Computed values

crystal & symmetry & theory & worst-axis ρ$_{0λ}$ [×10⁻¹⁶ Ω m²] \\
\hline
rhombohedral GaZn$_{16}$Zr$_{2}$ & No. 160 & r2SCAN meta-GGA & 22.1 \\